We ran hybrid DFT (HSE06) on a (100)-oriented Cs3Ag2Cl3Br2 surface [I4/mmm, #139] (7.7 Å thick film) and found that its E_surf is 0.1 J/m^2. When a (100)-oriented CuAsSe surface [Pnma, #62] (5.8 Å thick film) is calculated with vdW-DF2 (remark: doubtful: it includes the strain energy of another functional's geometry), the E_surf is 0.4 J/m^2. We ran DFT (r2SCAN) on the (10-10) surface of ZrRuAl [P-62m] (21.0 Å film) and found that its E_surf is 1.9 J/m^2. When the (101) surface of TaCo5Al4 [P4/mmm] (8.2 Å film) is calculated with MACE-MPA-0 (machine-learned potential), the E_surf is 2.6 J/m^2. When a (100)-oriented AlBAs2 surface [P-4m2, #115] (12.8 Å thick film) is calculated with DFT (PBEsol), the E_surf is 0.8 J/m^2. When a (11-20)-oriented SrAl2 surface [P6/mmm, #191] (11.6 Å thick film) is calculated with DFT (PBEsol) (remark: doubtful: the reference from which the result counts may be unsound), the E_surf is 1.1 J/m^2. When a (11-20)-oriented CoNi3Cu2 surface [P3m1, #156] (4.9 Å thick film) is calculated with EAM (force field), the E_surf is 2.0 J/m^2. When a (100)-oriented Ti2RuB2 surface [P4/mbm, #127] (5.8 Å thick film) is calculated with SevenNet-l3i5 (machine-learned potential), the E_surf is 2.9 J/m^2. When the (010) surface of V3W3Mo2 [Immm] (4.4 Å film) is calculated with DFT (PBEsol), the E_surf is 3.2 J/m^2. When a (100)-oriented KCd2F5 surface [Immm, #71] (8.7 Å thick film) is calculated with r²SCAN+D3(BJ)-ATM, the E_surf is 0.7 J/m^2. We ran DFT (r2SCAN) on a (110)-oriented pyrite-type MgTe2 surface (12.4 Å thick film) and found that its E_surf is 0.5 J/m^2. When a (11-20)-oriented InAlO3 surface [R3c, #161] (7.7 Å thick film) is calculated with DFT (r2SCAN), the E_surf is 1.5 J/m^2.